Task: estimate the PBEsol on HSE06 geometries result for the Ga<sub>Si</sub> defect in α-quartz silica (P3<sub>2</sub>21) (charge +1, spin 1, about C1 symmetry, nucleus: O with 1 Si at 1.69 Å and 1 Ga at 1.93 Å, with the most spin, mean of 2 alike) (remark: HSE06, which gave the structure, may spread the hole too far).
Answer: ¹⁷O Fermi contact term -8.89 MHz, anisotropic ¹⁷O hyperfine coupling constant b (A∥ = a + 2b) -35.1 MHz, ¹⁷O nuclear quadrupole coupling e²Qq/h -5.29 MHz and net unpaired spin inside the atomic Voronoi polyhedron 0.506 electrons